## InGaZnO4 in a low-density amorphous state at 5.53 g/cm³, O atom (bonded to 1 In, 1 Ga and 1 Zn at 1.81 to 2.15 Å), defect-free, melt-quenched sample 7
LAK on r2SCAN geometries results
remark: such values missed their lab check; a learned potential made the glass; the sign means little, as η is near 1
quadrupole coupling C_Q of ¹⁷O: -4.13 MHz